DFT results

## Al2As5In4N in P3m1, biaxial ε∥ = -1%, (0001) plane
PBEsol results
strain energy per atom: 2.034 meV atom⁻¹
average of the two in-plane principal stresses (tension taken as positive): -1.322 GPa

## lithium metasilicate in Cmc21, +1.2% [010] uniaxial strain
PET-MAD-S 1.6+D3(BJ) (machine-learned potential) results
strain energy per atom: 0.537 meV atom⁻¹
σ_uniaxial (tensile > 0): 1.516 GPa

## Co3O6Rb in C2/m, biaxial ε∥ = -2%, (010) plane
SevenNet-l3i5 (machine-learned potential) results
strain energy per atom: 3.058 meV atom⁻¹
average of the two in-plane principal stresses (tension taken as positive): -1.781 GPa

## Se3Sn4Te in Cmmm, biaxial ε∥ = +1.2%, (010) plane
PBEsol results
strain energy per atom: 3.484 meV atom⁻¹
average of the two in-plane principal stresses (tension taken as positive): 1.671 GPa